We ran DFT-r2SCAN on InPt7Ge2 (I4/mmm) and found that its atomic volume is 16.4 Å^3/atom. We ran r2SCAN+rVV10 on KErBr4 (P2/c) and found that its atomic volume is 34.2 Å^3/atom.